Computed values

HSE06 hybrid DFT run on BaNiO2 (space group Cmcm), +3.6% [001]/[010] shear strain finished: calculated energy band gap = 2.77 eV
MS1 run on Ag2GeCdCl6 (space group R3) finished: calculated energy band gap = 2.79 eV